When D022 TaAl$_3$ is calculated with GGA-PBEsol, the ΔE$_f$ is -0.32 eV atom⁻¹. Measurements on it find a formation enthalpy of -26.1 kcal/mol (298 K).
When ordered Cd$_{0.375}$Hg$_{0.625}$S (P3m1) is calculated with PET-MAD-S 1.6 (machine-learned potential) (remark: without LO-TO splitting), the ω$_{max}$(Γ) is 290 cm^-1.
We ran GGA-PBE on ordered Sc$_{0.5}$In$_{0.5}$N (R-3m) (+2% equibiaxial strain in (0001), other strain components zero) and found that its total energy per atom referenced to zero strain is 13.50 meV atom⁻¹ and its half-trace of the in-plane stress tensor (compression negative) is 8.361 GPa.
We ran GGA-PBEsol on SrCaTi$_2$O$_6$ (P4/mmm) and found that its ΔE$_f$ is -3.25 eV atom⁻¹.
When MgZn$_2$O$_3$ (Cmc2$_1$) (+3% equibiaxial strain in (001)) is calculated with rigid-ion Morse (force field), the mean atomic volume is 11.5 Å3/atom.
When an isolated sheet of MoSeTe is calculated with RPBE, the computed electronic band gap is 1.20 eV.
We ran MACE-MPA-0 (machine-learned potential) on CoCuPt (P6$_3$/mmc) and found that its mean atomic volume is 13.3 Å3/atom.
We ran PBE+D3(BJ) on B1 ZnO (+1.6% equibiaxial strain in (001)) and found that its electron effective mass is 0.17 mₑ. Experiment gives unstrained ZnO (wurtzite, P63mc) an electron mass of 0.28 m_e (isotropic).
We ran GGA-PBEsol on LiAuCuGa (F-43m) and found that its density is 10.16 g/cc, its avg. NN distance r$_{NN}$ is 2.616 Å, its lattice parameter a is 6.040 Å and its mean bond length between the Ga site and its 8 nearest neighbours is 2.616 Å.
We ran PET-MAD-S 1.6 (machine-learned potential) on Mg$_2$Cd$_4$S$_3$Se$_3$ (P3m1) and found that its mean atomic volume is 26.2 Å3/atom.
We ran rev-vdW-DF2 on MgGe$_2$O$_3$ (P4mm) and found that its computed minimum direct band gap is 1.557 eV.
We ran LDA on CuFeSe$_2$ (P3m1) (+0.75% equibiaxial strain in (0001)) and found that its net magnetization is 0.92 μB/atom.
We ran r²SCAN on Si$_9$C (Cm) and found that its computed electronic band gap is 0.00 eV.
When SrSnPCl (R3m) is calculated with GGA-PBEsol, the frequency of the lowest Γ-point optical mode (negative values denote imaginary frequencies) is 78.80 cm^-1.
We ran PET-OMat-S (machine-learned potential) on ordered VGe$_{0.25}$Sn$_{0.75}$ (P2/m) and found that its Hill-averaged shear modulus G$_H$ is 31.46 GPa, its Hill Young's modulus E$_H$ is 83.82 GPa, its ν$_H$ is 0.332, its polycrystalline longitudinal sound velocity is 4.350 km s⁻¹, its transverse elastic wave velocity in the polycrystal is 2.182 km s⁻¹ and its Debye characteristic temperature from elastic data is 269.0 K.
When ordered Zr$_{0.5}$Ti$_{0.5}$Cu (P4mm) (+0.5% equibiaxial strain in (001)) is calculated with MACE-MPA-0 (machine-learned potential), the total energy per atom referenced to zero strain is 0.155 meV atom⁻¹ and the half-trace of the in-plane stress tensor (compression negative) is 0.314 GPa.
We ran MACE-MPA-0 (machine-learned potential) on Hf3NbO8 (P-4m2) (remark: without LO-TO splitting) and found that its ω$_{max}$(Γ) is 682 cm^-1.
When Sc$_5$GaN$_6$ (C2/m) is calculated with GGA-PBE, the mean bond length between the Ga site and its 6 nearest neighbours is 2.225 Å.
When HfZr3O8 (Pmmm) (at 9 GPa) is calculated with PET-MAD-S 1.6 (machine-learned potential), the mean atomic volume is 10.5 Å3/atom.
We ran GGA-PBE on Ge$_2$SbAsTe$_5$ (P3m1) (remark: doubtful: it includes the strain energy of another functional's geometry) and found that its ΔE$_f$ is -0.07 eV atom⁻¹.
We ran GFN1-xTB (tight binding) on Ge5Si (Imm2) (+0.5% biaxial strain in the (001) plane) and found that its total energy per atom referenced to zero strain is 0.385 meV atom⁻¹ and its half-trace of the in-plane stress tensor (compression negative) is 0.523 GPa.
When Cd$_2$ZnS$_2$Se (P3m1) is calculated with LDA, the mean atomic volume is 23.4 Å3/atom.
When Ca$_2$MgOsO$_6$ (Fm-3m) is calculated with MACE-MPA-0 (machine-learned potential), the Hill-averaged shear modulus G$_H$ is 44.20 GPa, the Hill Young's modulus E$_H$ is 119.3 GPa, the stiffness matrix element C11 is 235.2 GPa, the stiffness matrix element C12 is 79.82 GPa and the stiffness matrix element C44 is 29.74 GPa.
We ran GGA-PBE on Sn$_2$GeSi$_4$ (R3m) (-0.5% equibiaxial strain in (0001)) and found that its lattice parameter a is 4.082 Å, its unit-cell edge length c is 71.91 Å, its density is 4.056 g/cc, its avg. NN distance r$_{NN}$ is 2.471 Å, its shortest Sn–X distance (X in the first shell) is 2.551 Å and its first-shell Sn bond distance (max.) is 2.751 Å.